First-principles data

GGA-PBEsol predicts that Ti$_{6}$C (No. 65) has a resistivity at 300 K of 63.4 μΩ cm.
r²SCAN predicts that SrCdIn (No. 12) has a resistivity at 300 K of 33.1 μΩ cm.
GGA-PBEsol gives Zr$_{3}$Ti$_{3}$CoSe$_{2}$ (No. 189) a resistivity at 300 K of 59.0 μΩ cm.
GGA-PBEsol predicts that NiRh$_{2}$ (No. 71) has a resistivity at 300 K of 11.6 μΩ cm.